Computed values

With r2SCAN, we obtain for Zr diffusion along the (10-11)[1-210] symmetric tilt grain boundary in hcp Ru (remark: this method missed its lab check) an E(substitutional Zr) − E(most stable Zr state there) of 0.00 eV and a relative energy of the substitutional Zr–vacancy pair on Ru sites, referenced to the most stable Zr state there of 1.57 eV.